When aluminium iodate (Al(IO3)3) (P63) is calculated with r2SCAN meta-GGA, the volume is 14.2 Å³ per atom.